DFT results

We ran r2SCAN on Au$_{6}$Ag$_{5}$Mg (space group Cmmm) and found that its ε$_{1}$ at 633 nm is -15 and its imaginary part of the dielectric function at 633 nm is 4.0.

We ran r2SCAN+U on Ni$_{2}$LiP$_{3}$O$_{10}$ (space group P2$_{1}$/m) and found that its m$_{e}$* at 3° from [10−1] is 44 m₀.

When CuPd$_{2}$V (space group I4/mmm) is calculated with r2SCAN, the normalized volume derivative of the magnetic moment, (V/M)(dM/dV) is 1.79 and the K is 173 GPa.

When TlLiTeSe$_{3}$ (space group Cmcm) is calculated with r2SCAN+rVV10, the average interband ε₂ between 800 and 2500 nm is 10.